DFT results

AFQMC predicts that zinc blende beryllium selenide has a cohesive energy of 4.086 eV/atom. Experimentally, it has a cohesive energy of 725 kJ/mol (heats of formation). AFQMC gives wurtzite ZnO (space group P63mc) a cohesive energy of 3.814 eV/atom. Measurements on it find a cohesive energy of 174 kcal/mol. AFQMC gives BiRbSTe (space group R3m) a cohesive energy of 3.000 eV/atom. AFQMC predicts that GeSH2 (space group Cm) has a cohesive energy of 3.022 eV/atom. AFQMC gives CaBaGe2O6 (space group Fm-3m) a cohesive energy of 5.215 eV/atom. AFQMC gives wurtzite Si0.5Ge0.5 a cohesive energy of 4.382 eV/atom. AFQMC predicts that AlGaSeS (space group P3m1) has a cohesive energy of 3.916 eV/atom. AFQMC gives BSiSbN4 (space group R3) a cohesive energy of 5.069 eV/atom.